Computed values

Task: estimate the HISS result for an O vacancy with added Cl near the interface of amorphous HfO2 on amorphous In2O3 (0.0 Å into the amorphous HfO2 from interface 1) (remark: one site in one model; shallow levels aren't counted).
Answer: stable charge q between the valence and conduction band edges of a-In₂O₃ 1 e